Q: What does RPBE-D3//r2SCAN+rVV10 give for atomic F adsorbed on chlorinated α-Al2O3(0001), with 5.1 terminal Cl and 5.1 bridging OH per nm² (coverage of 0.73 nm⁻²) (remark: not checked against measurements; distant slab atoms move, so it may depend on the cell's size; at best metastable, as a reacted form is lower in r2SCAN+rVV10)?
A: The adsorption energy E_ads (negative = exothermic) is -1.97 eV and the adsorption energy referenced to half a gas-phase F2 molecule is -0.99 eV.

Task: estimate the optB88-vdW//rev-vdW-DF2 result for the reaction CH3C(C)CC(CH)CH3* → CH3C(C)CCCH3* + CH* on Ru(10-11) (remark: not checked against measurements).
Answer: ΔE_rxn (species adsorbed separately) -0.73 eV

Task: estimate the HSE06-D3(BJ)//r2SCAN+rVV10 result for the etch step (*O)3Si(OCH3) + H2O(g) → (*O)3Si(OH) + CH3OH(g) (H2O replacing OCH3) on α-cristobalite SiO2(101) with 4.9 single silanols per nm² (1.63 nm² cell).
Answer: position of the slab's lowest empty electronic level after the step and loss of any gaseous product (vacuum level set to zero) -1.40 eV

Task: estimate the LAK on r2SCAN geometries result for an H atom (neighbours In at 1.76 Å (which has 4 O), Zn at 1.93 Å (3 O); nearest O at 2.41 and 2.43 Å) at an O vacancy holding one H (charge -1; as H on metal; the missing O was bonded to 2 In, 1 Ga and 1 Zn; nearest metals In at 2.0 Å, Zn at 2.0 Å, Ga at 2.5 Å, In at 2.6 Å and Zn at 3.1 Å) in amorphous indium gallium zinc oxide with an atomic ratio of In:Ga:Zn = 1:3:6 (remark: such values missed their lab check, which had only other elements; a learned potential made the glass; the structure isn't a minimum in HSE06; metals trap two of the electrons, and in HSE06 such forms are almost never as stable as charge +1; includes a lasting rearrangement of the glass).
Answer: ²H QCC (C_Q) 0.064 MHz and asymmetry η_Q of the quadrupole coupling tensor 0.13

Task: estimate the r2SCAN result for a Pb-for-Hf substitution in baddeleyite-type hafnium oxide (total spin moment of 1 μB in the -1 charge state and 0 μB in the -2 charge state) (remark: one charge is never the lowest (negative U); such barriers missed their lab check, and real ones can be far lower).
Answer: electron capture barrier E_b (classical, CCD, initial charge state q = -1) 0.43 eV and Marcus barrier for conduction-band electron capture by the -1 charge state 0.44 eV

Task: estimate the r2SCAN on HSE06 geometries result for a Cu-for-Ti substitution in rutile (titanium dioxide) (charge -1, spin 1, about D2h symmetry, nucleus: Cu with 6 O at 1.99 Å, part of the defect and with the most spin) (remark: transition-metal guests' couplings missed their lab check; the orbital term is left out, and may be large).
Answer: ⁶³Cu anisotropic hyperfine constant b (A∥ = a + 2b) -13.1 MHz

Task: estimate the ωB97X-D3(BJ) result for gaseous HfCl(NH3)⁺ (singlet, cation of: amminechlorohafnium).
Answer: R_Hf–Cl 2.256 Å, R_Hf–N 2.319 Å and θ(Cl–Hf–N) 156 degrees

Task: estimate the scalar-relativistic r2SCAN result for a pair of neutral N and Ne atoms in vacuum (best candidate found for the electronic ground state).
Answer: highest occupied molecular orbital energy at a separation of 0.3 Å -5.30 eV, highest occupied molecular orbital energy at a separation of 0.35 Å -5.00 eV, highest occupied molecular orbital energy at a separation of 0.4 Å -4.78 eV, highest occupied molecular orbital energy at a separation of 0.45 Å -4.52 eV, highest occupied molecular orbital energy at a separation of 0.5 Å -4.17 eV and highest occupied molecular orbital energy at a separation of 0.6 Å -3.24 eV

Q: What does r2SCAN+rVV10 give for a C dangling bond (backed by three Si) near the interface of SiO2 on the polar faces of 4H-SiC (0.8 Å into the 4H-SiC from interface 2, the C face, (000-1), of 4H-SiC against SiO2, total charge 0, reaction: C-H + H2O → C-OH + H2) (remark: one path at one site in one model; the reactants have a lower arrangement; not checked against measurements)?
A: The IS energy vs. isolated neutral passivated site + H2O(g) is -0.29 eV.

Task: estimate the B2GP-PLYP-D3(BJ)//ωB97X-D3(BJ) result for dissociative electron ionisation of an isolated IrClBr2 molecule giving neutral IrClBr, Br⁺ and 2 outgoing electrons (remark: not checked against measurements).
Answer: E_th (thermochemical, 0 K) 13.81 eV

Task: estimate the optB88-vdW//rev-vdW-DF2 result for Mo((CH3)3CN)2(CH3NCH2)(N(CH3)2) adsorbed on Si-terminated tetragonal MoSi2(112) (remark: the same calculation in rev-vdW-DF2 missed its lab check).
Answer: formation energy ΔE_f with respect to solid molybdenum and gaseous CH4, NH3 and H2 7.48 eV

Q: What does LAK on r2SCAN geometries give for a Ga atom (bonded to 4 O at 1.80 to 1.90 Å) in amorphous InGaZnO4 with a low mass density of 5.24 g cm⁻³ (melt-quench model no. 1, without defects) (remark: such values missed their lab check; a learned potential made the glass; the sign means little, as η is near 1)?
A: The C_Q (e²qQ/h) of ⁷¹Ga is 20.0 MHz.

Q: What does optB88-vdW//rev-vdW-DF2 give for atomic I adsorbed on Si-terminated NbSi2(10-12) (remark: the same calculation in rev-vdW-DF2 missed its lab check on binding energies)?
A: The ΔG of adsorption at 200 °C and a pressure of 10 Pa, harmonic adsorbate model is -1.77 eV, the ΔG of adsorption at 300 °C and a pressure of 10 Pa, harmonic adsorbate model is -1.56 eV and the ΔG of adsorption at 400 °C and a pressure of 10 Pa, harmonic adsorbate model is -1.36 eV.

Q: What does ωB97M-V//ωB97X-D3(BJ) give for the gas-phase dipolar dissociation e⁻ + Rh(SiH3)(CO)3 → Rh(CO)3⁻ + SiH3⁺ + e⁻ (remark: not checked against measurements)?
A: The E_th (thermochemical, 0 K) is 8.73 eV.

Task: estimate the r2SCAN with a full core hole result for an O atom (neighbours Ga at 1.86 Å (which has 4 O), In at 2.15 Å (6 O), In at 2.20 Å (6 O), In at 2.32 Å (7 O)) in amorphous In-Ga-Zn oxide (In:Ga:Zn = 10:1:1) (defect-free, quenched sample 1, 1 eV broadening, energy scale calibrated to ZnO's measured peak) (remark: such values missed their lab check; a learned potential made the glass).
Answer: O K-edge onset energy (σ = 0.25 Mb) 532.20 eV, centre of gravity of the oxygen K-edge X-ray absorption spectrum over 528–548 eV 538.60 eV, energy position of peak 1 of 2 in the O K-edge X-ray absorption near-edge structure 533.7 eV and O K-edge absorption peak energy (2nd of 2 peaks) 538.5 eV

Task: estimate the harmonic transition-state theory on rev-vdW-DF2 result for PO* → O* + P* on Al-terminated θ-CuAl2(001) (remark: this method missed its lab check on barriers; the surface itself rearranges).
Answer: log10 k_fwd (s⁻¹) at 200 °C 8.4, log10 k_fwd (s⁻¹) at 300 °C 9.2, log10 k_fwd (s⁻¹) at 400 °C 9.8 and log10 of the reverse reaction rate per site in s⁻¹ at unit coverages and 300 °C -5.8

Q: What does B2GP-PLYP-D3(BJ)//ωB97X-D3(BJ) give for the gas-phase electron-impact dissociative ionization V(OH)3 + e⁻ → OH⁺ + V(OH)2 + 2e⁻ (remark: not checked against measurements)?
A: The E_th (thermochemical, 0 K) is 16.78 eV.

Task: estimate the PBE0-D3(BJ) result for the gas-phase reaction Ta(CF3)F4 → TaF4 + CF3.
Answer: Ta-C bond distance to the departing ligand in the reactant complex 2.198 Å, overall Wiberg-Mayer bond order between the leaving ligand and the rest of the complex 0.71, reciprocal of the compliance constant of the bond that breaks 190 N/m, QTAIM charge of the leaving ligand in the reactant -0.49 e and vertical bond dissociation energy, electronic energy only 308 kJ/mol

Q: What does B2GP-PLYP-D3(BJ)//ωB97X-D3(BJ) give for the gas-phase dissociative electron attachment e⁻ + AuCl(CNMe) → Au(CNMe) + Cl⁻ (CNMe: methyl isocyanide) (remark: not checked against measurements)?
A: The E_th (thermochemical, 0 K) is 1.28 eV.

Q: What does ωB97M-V//ωB97X-D3(BJ) give for the gas-phase dissociation HfMe(OMe) → Hf(OMe) + CH3 (remark: not checked against measurements)?
A: The energy required to break the bond at T = 0 K is 2.93 eV.

Task: estimate the HSE06 result for wurtzite AlN co-doped with Ca (16.7% of cation sites) and Sn (16.7% of cation sites) (stress-free, Al32Ca8Sn8N48 SQS supercell, one configuration) (remark: the same calculation in r2SCAN+rVV10 missed its lab check).
Answer: kt2 (electromechanical coupling) 6.6 %

Task: estimate the LAK on r2SCAN geometries result for an O atom (bonded to 1 In and 3 Zn; 3.13 Å from the defect) at an O vacancy holding two H (charge +2; as one H on metal and a hydroxyl; the missing O was bonded to 1 In, 1 Ga and 1 Zn; nearest metals Zn at 1.7 Å, Ga at 2.0 Å, In at 2.8 Å, Zn at 3.3 Å and Zn at 3.3 Å) in amorphous indium gallium zinc oxide with an atomic ratio of In:Ga:Zn = 5:1:6 (remark: such values missed their lab check; a learned potential made the glass).
Answer: NQCC C_Q for ¹⁷O 1.84 MHz

Task: estimate the HSE06 on r2SCAN+rVV10 geometries result for (Sc_Al, O_N) defect pair at the 180° domain wall parallel to (11-20) in hexagonal wurtzite AlN (armchair inversion domain boundary, charge state +1, defect pair at (0.333, 0.667, 0) and (0.333, 0.667, -0.5) in the nonpolar parent cell, wall area 107 Å² per pair, wall kept planar during motion) (remark: not checked against measurements).
Answer: energy barrier for moving the defect-free domain wall over the same wall area 2.017 eV

Task: estimate the r2SCAN result for Si diffusion via vacancies in Ti2CN [No. 141] (atomically ordered alloy, impurity substituting for titanium and paired with a vacant titanium site) (remark: not checked against measurements; activation energies built on it missed their lab check).
Answer: E_m along [100] 4.01 eV, upper bound on the barrier to 3D long-range migration, E_m 4.04 eV and highest saddle-point energy for solute jumps, relative to the most stable solute–vacancy pair 1.52 eV

Q: What does HSE06 give for free-standing single layer of 1T-PtSe2 with one adsorbed platinum atom?
A: The stable charge state at midgap Fermi level is 0.00 e, the most positive stable charge state is 1 e and the stable charge state, min. is -1 e.

Task: estimate the r2SCAN result for Os-Al divacancy in OsAl [Pm-3m] (remark: not checked against measurements; its lowest form is 2 × Os vacancy plus Os on Al's site; uses lower magnetic states in which it wasn't relaxed).
Answer: binding energy of the complex (positive means attraction) for 2 × Os vacancy and Os on Al's site 0.78 eV

Task: estimate the PBE0-D3(BJ)//ωB97X-D3(BJ) result for the gas-phase dissociative ionization e⁻ + TiI2 → TiI + I⁺ + 2 e⁻ (remark: not checked against measurements; includes a large, rough spin-orbit shift).
Answer: E_th (thermochemical, 0 K) 13.94 eV

Q: What does r2SCAN give for a defect pair of Ge on a lattice site and a single vacancy in cubic diamond (carbon) (total spin moment of 2 μB in the 0 charge state and 1 μB in the -1 charge state) (remark: this method missed its lab check)?
A: The acceptor level (0/-) above E_v is 1.52 eV and the acceptor level (0/-) below E_c is 2.84 eV.

Q: What does rev-vdW-DF2 give for Mo(110) with an adsorbed PhEt layer (1.75 nm² cell, PhEt: ethylbenzene) (remark: at best metastable in rev-vdW-DF2; a forced packing, past saturation)?
A: The eΦ at an adsorbate coverage of 3.4 per nm² is 3.18 eV and the mean net charge per adsorbate from Bader analysis, coverage 3.4 per nm² is -0.91 e.

Q: What does ωB97M-V//ωB97X-D3(BJ) give for the gas-phase ion-pair formation e⁻ + SnEtCl → SnCl⁻ + C2H5⁺ + e⁻ (remark: not checked against measurements)?
A: The E_th (thermochemical, 0 K) is 8.84 eV.

Q: What does ωB97M-V//ωB97X-D3(BJ) give for the gas-phase DEA reaction TeHI + e⁻ → TeH + I⁻ (remark: not checked against measurements)?
A: The E_th (thermochemical, 0 K) is -1.47 eV.

Task: estimate the r2SCAN result for an O atom (bonded to 1 In, 1 Ga and 1 Zn; 3.86 Å from the defect) at an O vacancy (charge 0; the missing O was bonded to 4 In; nearest metals In at 1.9 Å, In at 2.2 Å, In at 2.6 Å, In at 2.7 Å and Zn at 3.2 Å) in amorphous indium gallium zinc oxide with an atomic ratio of In:Ga:Zn = 2:1:1 (remark: not checked against measurements; a learned potential made the glass; with the core hole its sign may differ).
Answer: O 1s binding energy shift without final-state effects, relative to the O average in the defect-free film -0.52 eV and initial-state O 1s core-level binding energy shift relative to the same atom in the defect-free structure -0.40 eV